Computed values

1. triclinic Cd4Mg2TeSe5 (space group P1): vdW-DF-C09 (remark: doubtful: it includes the strain energy of another functional's geometry) mixing enthalpy with respect to Cc MgCd2Te3 and Cc MgCd2Se3 10.71 meV per atom